First-principles data

Q: What does PBE+D3(BJ) give for WSSe in P-6m2 (+2% biaxial strain in the (0001) plane)?
A: The hole conductivity effective mass (directional harmonic mean) is 0.634 m_e, the strain energy per atom is 11.56 meV/atom and the average in-plane normal stress (+ tensile, − compressive) is 4.995 GPa.

Q: What does DFT-PBEsol give for SnSiO4 in C2 (external pressure of 4 GPa) (remark: doubtful)?
A: The hole conductivity effective mass (directional harmonic mean) is 5.949 m_e.